Simulation summary

crystal & symmetry & functional & remark & magnetic moment per atom [μB per atom] & experiment \\
\hline
cubic BaSr₇Ti₈O₂₄ & No. 221 & DFT-r2SCAN & - & 0.00 & - \\
rhombohedral chromium(III) selenide & - & DFT-r2SCAN & - & 1.20 & - \\
Al15Sn8TcO32 & P1 & DFT-r2SCAN & - & 0.07 & - \\
trigonal ZnGeTeO₆ & No. 150 & DFT-HSE06 & - & 0.00 & - \\
RbLiCdO2 & C2/m & DFT-r2SCAN & - & 0.00 & - \\
orthorhombic CuW₂₃N₄₈ & No. 21 & DFT-r2SCAN & - & 0.07 & - \\
KCuTe2 & P4/nmm & r2SCAN+rVV10 & - & 0.00 & - \\
orthorhombic gadolinium chromite (GdCrO₃) & No. 62 & DFT-r2SCAN & the magnetic order is undecided & 0.00 & - \\
cubic Ca₃PbS₄ & No. 221 & r2SCAN+rVV10 & - & 0.00 & - \\
PdAu2Se & Cmcm & DFT-r2SCAN & - & 0.00 & - \\
orthorhombic LiBaN & No. 62 & DFT-r2SCAN & - & 0.00 & - \\
HfTi2N4 & Cmcm & DFT-PBEsol & - & 0.00 & - \\
hexagonal SrAl₃ & No. 194 & DFT-r2SCAN & - & 0.00 & - \\
orthorhombic VFe₁₄Al & No. 65 & DFT-r2SCAN & - & 2.10 & - \\
tetragonal WZnAl₂ & No. 129 & DFT-PBEsol & - & 0.00 & - \\
cubic Sc₂CoZn & No. 225 & DFT-r2SCAN & - & 0.14 & - \\
CaMgTl & Pnma & r2SCAN+rVV10 & - & 0.00 & - \\
CdBe2Se3 & Cmc21 & DFT-r2SCAN & - & 0.00 & - \\
tetragonal NdMn₂Ge₂ & No. 139 & DFT-r2SCAN & 4f moments left out & 0.00 & saturation moment per atom = 1.2 μB (ThCr2Si2 type, powder, 4.2 K, at 20 kOe, Faraday method) \\
rhombohedral Bi₂InTe₄ & No. 166 & r2SCAN+rVV10 & - & 0.00 & - \\
tetragonal pentatungsten trisilicide & - & DFT-PBEsol & - & 0.00 & - \\
cubic Pt₆ZnSb & No. 225 & DFT-PBEsol & - & 0.00 & - \\
LiHf3S6 & P-31m & rev-vdW-DF2 & - & 0.00 & - \\
PdIn24As7Se48 & P1 & r2SCAN+rVV10 & the magnetic order is undecided & 0.01 & - \\
hexagonal Ga₂SnO₄ & No. 190 & DFT-HSE06 & - & 0.00 & - \\
triclinic FeIn₁₇Mo₃O₃₆ & No. 1 & DFT-r2SCAN & the magnetic order is undecided & 0.09 & - \\
tetragonal ZrPd₆Tl & No. 123 & DFT-r2SCAN & - & 0.00 & - \\
hexagonal SrGa₅ & No. 191 & r2SCAN+rVV10 & - & 0.00 & - \\
trigonal Co₂GaGe₂ & No. 164 & DFT-r2SCAN & - & 0.00 & - \\
orthorhombic BaRh₅Sb₃ & No. 63 & DFT-r2SCAN & - & 0.00 & - \\
Li2In3SbO8 & R-3m & DFT-r2SCAN & - & 0.00 & - \\
hexagonal BiGaO₂ & No. 194 & DFT-r2SCAN & - & 0.00 & - \\